formula & symmetry & system & functional & remark & result \\
\hline
rhombohedral Tl$_{3}$TeO$_{3}$F$_{3}$ & R3, rhombohedral & zinc incorporated on the thallium sublattice (Zn$_{Tl}$) (next to 3 F and 3 O), substituted fraction x = 1/9 & r2SCAN & - & lattice constant a 6.104 Å; lattice constant c 17.07 Å; mean distance from the doped site to its 6 nearest neighbours 2.671 Å; change in volume per atom -3.989 % \\
cubic AuSb & Fm$\bar{3}$m, cubic & - & LDA & - & density of states within about 0.2 eV of the Fermi level 0.483 states/eV per atom; mean Fermi velocity 12.67 10⁵ m/s \\
monoclinic La$_{6}$Te$_{3}$SeS$_{2}$(010) slab & C2/m, monoclinic & slab thickness = 19.3 Å & HSE06 & doubtful: it includes the strain energy of another functional's geometry & surface energy 0.9 J/m² \\
MoMn2Si & C2/m & - & HSEsol & - & elastic constant C33 574.3 GPa; elastic constant C44 172.3 GPa; Poisson's ratio (Hill average) 0.256; longitudinal speed of sound in a polycrystal 7.964 km/s; transverse speed of sound in a polycrystal 4.559 km/s; elastic Debye temperature 668.8 K \\
rhombohedral PtPd$_{3}$Ga$_{4}$ & R3, rhombohedral & aluminum incorporated on the gallium sublattice (Al$_{Ga}$) (next to 6 Ga, 6 Pd and 1 Pt), substituted fraction x = 1/16 & r2SCAN & - & density of states within about 0.4 eV of the Fermi level 0.249 states/eV per atom \\
monoclinic W$_{5}$Ag$_{2}$ & C2/m, monoclinic & - & SG4 & - & density of states within about 0.2 eV of the Fermi level 0.520 states/eV per atom \\
orthorhombic ZnGePAs & I2$_{1}$2$_{1}$2$_{1}$, orthorhombic & - & HSE06 & - & computed widest gap near the Fermi level 1.665 eV; computed gap between filled and empty levels 1.665 eV \\
tetragonal PuIn(110) slab & P4/mmm, tetragonal & slab thickness = 6.6 Å & PBEsol & - & computed band gap 0.0 eV \\
orthorhombic ordered In$_{0.2}$Ga$_{0.8}$N & Imm2, orthorhombic & - & HSE06 & - & lattice constant a 3.239 Å; lattice constant b 16.28 Å; lattice constant c 4.591 Å \\
Ga2ScIn3N6 & P1 & - & PET-OMat-S (machine-learned potential) & - & volume 14 Å³ per atom \\
monoclinic La$_{3}$Ir$_{3}$Ga$_{2}$ & P2$_{1}$/m, monoclinic & neutral gallium antisite on the iridium site (Ga$_{Ir}$) (8-fold site), supercell size: 32 atoms & r²SCAN+SOC & - & density of states within about 0.4 eV of the Fermi level 0.628 states/eV per atom \\
V$_{2}$MoMn & - & thin film exposing the (110) face, ~8 Å thick, outermost Mn replaced by Hf & HSEsol & - & work function 4.6 eV \\
Ta$_{4}$WC$_{5}$ & - & thin film exposing the (100) face, thickness ≈ 14 Å, indexed as {211} in the underlying cubic cell, Nb substituted for the outermost Ta & r2SCAN & - & work function 4.0 eV \\
hexagonal Zr$_{3}$Co$_{2}$Cu$_{3}$(10$\bar{1}$0) slab & P$\bar{6}$2m, hexagonal & slab thickness = 17.0 Å & r2SCAN & - & surface energy 2.2 J/m² \\
Ti5TaC5 & P-1 & neutral Ti vacancy (site 2 of 3), 33-atom cell, from the pure elements & MACE-MPA-0 (machine-learned potential) & - & formation energy 6.2 eV \\
trigonal Ca$_{2}$H$_{3}$Br(10$\bar{1}$0) slab & P$\bar{3}$m1, trigonal & slab thickness = 10.0 Å & r2SCAN & - & computed band gap 2.4 eV \\
monoclinic ScBi$_{4}$SbTe$_{9}$ & Cm, monoclinic & 2D form, 1-layer & HSE06+D3(BJ) & - & computed smallest direct gap 1.713 eV \\
trigonal Sr$_{3}$Mn$_{2}$FeO$_{9}$ & P3m1, trigonal & neutral manganese antisite on the strontium site (Mn$_{Sr}$) (site 3 of 3), supercell size: 45 atoms & TM & - & density of states within about 0.4 eV of the Fermi level 0.145 states/eV per atom; spin polarisation near the Fermi level 70.29 %; net spin moment of the cell 17 μB; largest spin moment on one atom 3.543 μB \\
monoclinic TaNbO$_{5}$ & C2, monoclinic & neutral oxygen vacancy (V$_{O}$) (site 1 of 6), supercell size: 28 atoms & mTASK & - & computed widest gap near the Fermi level 2.761 eV; computed gap between filled and empty levels 0.965 eV \\
Al2GeS & I-42d & As substituting for Ge, 1 in 8 & r2SCAN & - & computed widest gap near the Fermi level 1.427 eV; computed gap between filled and empty levels 0.000 eV \\
rhombohedral Ag$_{2}$CuAl$_{4}$ & R3m, rhombohedral & lead incorporated on the aluminum sublattice (Pb$_{Al}$) (next to 3 Ag, 6 Al and 3 Cu), substituted fraction x = 1/16 & MACE-MPA-0 (machine-learned potential) & - & substitution energy 1.3 eV \\
rhombohedral RaB$_{2}$PbO$_{6}$ & R$\bar{3}$, rhombohedral & - & HSE06 & - & computed widest gap near the Fermi level 3.441 eV; computed gap between filled and empty levels 3.441 eV \\
cubic Au$_{4}$MgIn$_{7}$ & Fd$\bar{3}$m, cubic & dopants on mutually distant sites & r²SCAN+SOC & - & density of states within about 0.4 eV of the Fermi level 0.304 states/eV per atom \\
triclinic SiCO$_{4}$ & P1, triclinic & - & PBEsol & - & mean electron effective mass 0.62 electron masses \\